First-principles data

Compound	Space group	Case	Method	Remark	Smallest-magnitude principal value of the ¹⁷⁷Hf hyperfine tensor [MHz]	Intermediate-magnitude principal value of the ¹⁷⁷Hf hyperfine tensor [MHz]	Principal component of A(¹⁷⁷Hf) with the largest absolute value [MHz]
monoclinic HfO2	P21/c	Sr on Hf's site, charge -1, spin 1/2, about C1 symmetry, nucleus: Hf with 7 O at 2.04 to 2.23 Å, 6.77 Å from the atom with the most spin	HSE06	this charge is never the stable one; the isotropic part lacks core polarization	1.81	1.87	2.52